LDA+U predicts that a substitutional Ba impurity at the Ti site in L12 Pt3Ti (1/8 substitution) (remark: doubtful) has a density of electronic states g(E) within roughly 0.4 eV on either side of the Fermi level of 0.471 states/eV per atom.

DFT-PBEsol gives a substitutional Ti impurity at the Mn site in GaGeMn (No. 129) (1/8 substitution) a density of electronic states g(E) within roughly 0.4 eV on either side of the Fermi level of 0.539 states/eV per atom, a near-EF spin polarization of -10.49 %, a total spin moment ms of the cell of 14.09 μB and a maximum atom-resolved spin moment of 2.164 μB.